Calculated properties

* ScGe2TaO8 [I-4], tungsten incorporated on the tantalum sublattice (WTa), 1 in 4: PBEsol0 calculated width of the largest electronic gap close to E_F 3.450 eV, calculated gap between the highest occupied and lowest unoccupied levels 3.450 eV, net magnetic moment of the simulation cell (spin only) 1 μ_B, max. atomic spin moment m_s 0.595 μ_B
* stannite-type Cu2ZnSiTe4, zirconium incorporated on the zinc sublattice (ZrZn), 1 in 5: r²SCAN calculated width of the largest electronic gap close to E_F 0.361 eV; vs measured: undoped Cu2ZnSiTe4 (tetragonal, I-42m): band gap = 1.47 eV
* CaAgSeCl [R-3m]: HSE06+D3(BJ) calculated width of the largest electronic gap close to E_F 2.624 eV, calculated gap between the highest occupied and lowest unoccupied levels 2.624 eV
* Ge4STe3 [Cm], neutral sulfur vacancy (VS) (site 1 of 2), 32-atom cell: optB86b-vdW calculated width of the largest electronic gap close to E_F 0.451 eV, calculated gap between the highest occupied and lowest unoccupied levels 0.451 eV
* stannite Cu2HgSiTe4 [I-42m]: HSE calculated width of the largest electronic gap close to E_F 0.936 eV, calculated gap between the highest occupied and lowest unoccupied levels 0.936 eV
* zinc-blende SiGe [F-43m], Rh substituting for Si, 1 in 16: HSE calculated width of the largest electronic gap close to E_F 0.688 eV, calculated gap between the highest occupied and lowest unoccupied levels 0.000 eV; vs measured: Si0.5Ge0.5 (alloy, amorphous): optical gap = 1.43 eV (film, hydrogenated a-Si,Ge:H, about 50 at.% Ge, magnetron sputtered, Tauc plot)
* magnesium indium aluminum oxide (MgInAlO4) [Cm], cadmium incorporated on the aluminum sublattice (CdAl) (4-fold site), 1 in 4: DD-RSH-CAM calculated width of the largest electronic gap close to E_F 3.384 eV, net magnetic moment of the simulation cell (spin only) 1 μ_B, max. atomic spin moment m_s 0.541 μ_B
* Ca3PBr3 [Pm-3m], copper incorporated on the calcium sublattice (CuCa), 8.33% Cu: HSE calculated width of the largest electronic gap close to E_F 2.081 eV, calculated gap between the highest occupied and lowest unoccupied levels 0.257 eV, net magnetic moment of the simulation cell (spin only) 1 μ_B, max. atomic spin moment m_s 0.429 μ_B